[r2SCAN+rVV10] cubic Cu1 Gd3 O6 (#206): formation energy from the elements = -2.8 eV atom⁻¹
[r²SCAN] tetragonal As1 B1 Si2 (#122): atomic volume = 16 Å3/atom